Compound  Symmetry  Case  Method  ²⁷Al quadrupolar coupling constant [MHz]  Spin density integrated over the atom's Voronoi cell [electrons]
wurtzite AlN  P6_3mc, hexagonal  nearest-neighbor Y(Al)–V(N) pair, charge +2, spin 1/2, about Cs symmetry, nucleus: Al with 4 N at 1.82 to 2.22 Å, 3.82 Å from the atom with the most spin  DD-PBE0 on HSE06 geometries  23.2  0.051
α-Al2O3  -  Re(Al), charge +1, spin 3/2, about C3 symmetry, nucleus: Al with 6 O at 1.85 to 1.97 Å, 3.3 Å from the atom with the most spin, mean of 3 alike  PBEsol on HSE06 geometries  1.68  0.007